RPBE//rev-vdW-DF2 run on CH3NHC* → CH2NHC* + H* step on the Ni-terminated δ-Ni2Si(100) slab (axes b < a < c) (remark: not checked against measurements) finished: ΔE_rxn (species adsorbed separately) = 0.76 eV
PBEsol + Boltzmann transport with a constant mean free path run on GaNiY [#62], r2SCAN structure, axes b < a < c (remark: the same calculation in r2SCAN missed its lab check; a component's sign depends on the scattering that is assumed) finished: ordinary Hall effect (OHE) coefficient in a weak a-axis magnetic field at 295 K (negative for electrons) = -1.81 ×10⁻¹⁰ m³/C, ordinary Hall coefficient R0 at 295 K in a weak field parallel to b (negative for electron-like carriers) = -5.23 ×10⁻¹⁰ m³/C, low-field ordinary RH (295 K, H ∥ c) = -0.633 ×10⁻¹⁰ m³/C, 295 K ordinary Hall coeff. (low field, avg. over directions, − for electrons, + for holes) = -2.56 ×10⁻¹⁰ m³/C
HSE06 on r²SCAN geometries run on In-Ga-Zn oxide (amorphous, 2:1:3 metal atomic ratio), Zn atom (bonded to 4 O; 3.25 Å from the defect) at an O vacancy holding one H (charge -1; as H on metal; the missing O was bonded to 2 In, 1 Ga and 1 Zn; nearest metals In at 2.1 Å, Zn at 2.1 Å, Ga at 2.1 Å, In at 2.2 Å and Zn at 3.3 Å) (remark: such values missed their lab check; a learned potential made the glass; metals trap two of the electrons, and in HSE06 such forms are almost never as stable as charge +1; includes a lasting rearrangement of the glass; the sign means little, as η is near 1) finished: ⁶⁷Zn NQCC (C_Q) = 19.4 MHz
one-shot HSE06 on r²SCAN+rVV10 orbitals and geometries run on polar o-phase (Pca21) ZrO2 (011) film with 8 layers of metal ions and vacuum on both sides, polar axis c, with 2 × (OH⁻ added on the positive face and H⁺ added on the negative face) per 38 Å² cell (remark: not checked against measurements) finished: energy of the parent bulk crystal relative to the bulk monoclinic (P21/c) phase = 62.4 meV per cation
LAK on r²SCAN geometries run on amorphous InGaZnO4 of low density (5.53 g/cm³), O atom (bonded to 1 In, 1 Ga and 1 Zn; 3.94 Å from the defect) at an O vacancy (charge 0; the missing O was bonded to 3 In and 1 Ga; nearest metals In at 2.2 Å, Ga at 2.2 Å, In at 2.4 Å, In at 2.8 Å and In at 3.0 Å) (remark: such values missed their lab check; a learned potential made the glass) finished: C_Q (e²qQ/h) of ¹⁷O = 4.58 MHz
CCSD(T)//ωB97X-D3(BJ) run on gas-phase formation of RuHCl(CO)3 and BH2Cl from RuCl2(CO)3 and BH3 via ligand exchange (remark: not checked against measurements) finished: 298 K reaction enthalpy = -90.6 kJ mol⁻¹
r2SCAN run on oxygen interstitial defect in a-In-Ga-O, In/Ga = 2/1, at a site where it rests at charge 0 as a peroxide ion, with O bonded to Ga at 2.02 Å, Ga at 2.02 Å, In at 2.30 Å, and O bonded to In at 2.20 Å, In at 2.21 Å (remark: a learned potential made the glass; not checked against measurements, and a related check on crystals missed; one site in one model) finished: transition level ε(0/-2) measured from the VBM = 0.76 eV
r2SCAN run on am-Ga2O3, Ga atom (neighbours O at 1.82, 1.84, 1.84 and 1.87 Å; nearest metal Ga at 3.06 Å; 4.54 Å from the defect) at an O vacancy (charge +1; the missing O was bonded to 3 Ga; nearest metals Ga at 1.7 Å, Ga at 2.5 Å, Ga at 2.6 Å, Ga at 3.6 Å and Ga at 3.6 Å) (remark: a learned potential made the glass; this form is never the stable one in HSE06) finished: s-projected atomic spin population (PAW sphere) = 0.003 electrons, p-orbital spin population in the atom's PAW sphere = 0.002 electrons, d-orbital spin population in the atom's PAW sphere = 0.001 electrons
CCSD(T)//ωB97X-D3(BJ) run on e + WF3Cl → Cl + WF3+ + 2e (dissociative ionization, gas phase) (remark: not checked against measurements; a ground state's spin is unsure) finished: thermochemical threshold at 0 K = 12.33 eV
RPBE//r²SCAN+rVV10 run on (0001)-oriented Ru with a (2×2) superstructure of hcp-bound O (one O per four surface Ru atoms), reaction MoO2Cl2 → MoOCl2* + O*, 1.01 nm² cell (remark: r2SCAN+rVV10 missed its lab check on barriers; a higher saddle may lie on the way) finished: Ea from the adsorbed state = 0.52 eV, energy of the transition state with respect to the separated reactants = 0.43 eV
r²SCAN-D4/SMD//B3LYP-D4 with 12 explicit outer waters run on [VO2(H2O)4]⁺(aq) + HF(aq) ⇌ [VOF(OH)(H2O)3]⁺(aq) + H2O (remark: not checked against measurements, and ωB97M-V/SMD's mean absolute error on binding constants is 1.8 log units) finished: log K at 25 °C = 0.9
HSE06 (partly with r²SCAN force constants) + T-matrix and Boltzmann transport run on aluminum nitride, Zn in an interstitial position (Zn_i), charge +2, no free-carrier scattering, 1e20 defects/cm³, averaged over directions (remark: the same calculation in r2SCAN missed its lab check on dopants that give free carriers; the defect's scattering is probably a little low) finished: relative lowering of the 300 K lattice thermal conductivity = 65 %, defect-induced thermal resistivity at room temperature = 5.4 m K/kW
PBEsol run on wurtzite ZnO with Sr on 4.17% of the cation sites, stress-free, one quasi-random Zn46Sr2O48 cell (remark: not checked against measurements) finished: cell length a = 3.257 angstrom, lattice constant c = 5.239 angstrom
B2GP-PLYP-D3(BJ)//ωB97X-D3(BJ) run on ion-pair production in the gas phase (e + ZrOBr → ZrBr⁺ + O⁻ + e) (remark: not checked against measurements) finished: thermochemical threshold at 0 K = 13.10 eV
r²SCAN-D4//ωB97X-D3(BJ) run on bond scission in a free Mo(CO)3(PF3) molecule to form Mo(CO)2(PF3) and CO (remark: not checked against measurements) finished: D_0 = 1.75 eV
optB88-vdW on rev-vdW-DF2 geometries run on clean Mo(110), ordered monolayer of the alkyne C6H10 (R-C≡CH → RCC* + ½ H2, R = butyl), 4.77 molecules per nm², 1 per cell (remark: not checked against measurements; noisy by about 0.05 eV) finished: bare-substrate work function = 4.84 eV
harmonic transition-state theory on optB88-vdW//rev-vdW-DF2 run on *MoO2(NH3)Br2 → *MoO2Br2 + *NH3 on β-Mo2N(001) (Mo/N-terminated) (remark: the same calculation in rev-vdW-DF2 missed its lab check on barriers; the program warned about an electronic state; a lower minimum than the products' lies just after the saddle) finished: log10 of the reverse rate coefficient in s⁻¹ per surface site at 300 °C, for unit coverages of the reacting species = 4.9
RPBE run on single Mo adatom on the Cu(111) surface whose outermost layer is one-quarter Ag (remark: not checked against measurements; the added element's arrangement is assumed) finished: adatom migration barrier for hopping in the most favorable direction = 0.341 eV
r²SCAN+rVV10 run on Si(110):H with one H on every top-layer Si atom, plus 9.6 adsorbed H per nm², 1.25 nm² cell (remark: a rebuilt layer, which a real surface needn't reach; this method missed its lab check on level shifts) finished: E_VBM − E_vac for the upper half of the slab = -5.50 eV, conduction band minimum of the slab's upper half relative to vacuum = -3.58 eV
HSE06 run on beta-silicon nitride [#176], Pt in an interstitial position (Pt_i) (remark: a lower state may be missing; spin-orbit coupling matters here, and is left out; less sure for a partly filled d or f shell; the host's gap may be too narrow; this method missed its lab check) finished: transition level ε(+2/+1) measured from the VBM = 0.90 eV, transition level ε(+2/+1) measured down from the CBM = 4.87 eV, transition level ε(+1/0) measured from the VBM = 1.85 eV, transition level ε(+1/0) measured down from the CBM = 3.92 eV, transition level ε(0/-2) measured from the VBM = 4.12 eV, transition level ε(0/-2) measured down from the CBM = 1.64 eV
ωB97M-V//ωB97X-D3(BJ) run on dissociative electron attachment to gas-phase MoO(NH2) yielding O⁻ and Mo(NH2) (remark: not checked against measurements; a structure keeps a stray imaginary mode) finished: thermochemical threshold at 0 K = 4.95 eV
HSE06 on r²SCAN+rVV10 geometries run on Pca2₁ HfO2 with 9.38% Be on cation sites, compensated by vacancies on 4.69% of O sites, stress-free, one quasi-random Hf29Be3O61 cell, lowest unconstrained path found for polarization reversal in 32 formula units (remark: not checked against measurements; the polar phase is strongly distorted; a more distorted form of the stress-free polar phase is lower) finished: ferroelectric switching barrier = 40.2 meV per formula unit
r2SCAN run on amorphous indium zinc oxide with an atomic In:Zn ratio of 5:1, 8 O atoms (those within 4 Å of the defect) at interstitial H (charge -1; as H on metal; nearest metals In at 1.9 Å, In at 1.9 Å, In at 2.1 Å, In at 3.0 Å and In at 3.2 Å) (remark: not checked against measurements; a learned potential made the glass; usually not the lowest form at this charge; without the cell's charged background, about 0.2 eV higher per unit of positive charge) finished: average initial-state O 1s core-level binding energy shift relative to the same atoms in the defect-free structure = -0.13 eV
PBE0-D3(BJ)//ωB97X-D3(BJ) run on the gas-phase dissociative electron attachment e⁻ + GaMe3 → GaMe2 + CH3⁻ (remark: not checked against measurements) finished: thermochemical threshold at 0 K = 3.20 eV